Computed values

Ba3SrFe2O9 (P-3m1, trigonal) / r2SCAN meta-GGA (remark: without LO-TO splitting) / maximum zone-center phonon frequency (no LO-TO splitting) 751 cm⁻¹
C7H9NO6S (P-1, triclinic), at 1.5 GPa / rVV10 (remark: without LO-TO splitting) / maximum zone-center phonon frequency (no LO-TO splitting) 3146 cm⁻¹
SbAlB2P4 (P3m1) / PET-MAD-S 1.6 (machine-learned potential) (remark: without LO-TO splitting) / maximum zone-center phonon frequency (no LO-TO splitting) 706 cm⁻¹
ordered AgBSTe0.5Se0.5 (C2, monoclinic) / DFT (PBEsol) (remark: without LO-TO splitting) / maximum zone-center phonon frequency (no LO-TO splitting) 670 cm⁻¹